When Ti<sub>4</sub>FeCu<sub>3</sub> [P4/mmm] is calculated with DFT (PBEsol), the compression modulus is 155 GPa.
We ran PET-MAD-S 1.6 (machine-learned potential) on NbIr<sub>3</sub>Al<sub>2</sub> [P4/mmm] and found that its compression modulus is 222 GPa.
We ran PET-OMat-S (machine-learned potential) on Nb2WCo4Cu [Pmmm] and found that its compression modulus is 207 GPa.
We ran r2SCAN meta-GGA on NaIn3 [Pm-3m] and found that its compression modulus is 35 GPa.
When Sr<sub>2</sub>Zn<sub>2</sub>InGa<sub>5</sub> [C2] is calculated with r2SCAN meta-GGA, the compression modulus is 55 GPa.
When Re<sub>3</sub>Ir [Pm-3m] (lattice fixed to that of Mn<sub>3</sub>Ir) is calculated with DFT (PBEsol), the compression modulus is 1045 GPa.
We ran MACE-MPA-0 (machine-learned potential) on Fe<sub>3</sub>AlN<sub>4</sub> [R3m] and found that its compression modulus is 116 GPa.
When HfMo<sub>3</sub>Ti<sub>2</sub>N<sub>6</sub> [P3m1] is calculated with MACE-MPA-0 (machine-learned potential), the compression modulus is 324 GPa.
We ran DFT (PBEsol) on Sc<sub>2</sub>AlSi<sub>2</sub> [Immm] and found that its compression modulus is 107 GPa.
When AuPdNiGa [Pmmm] is calculated with MACE-MPA-0 (machine-learned potential), the compression modulus is 145 GPa.
When VGe<sub>2</sub> [Fddd] is calculated with DFT (PBEsol), the compression modulus is 145 GPa.
We ran r2SCAN meta-GGA on Sr<sub>2</sub>In<sub>6</sub>Ga [P-3m1] and found that its compression modulus is 42 GPa.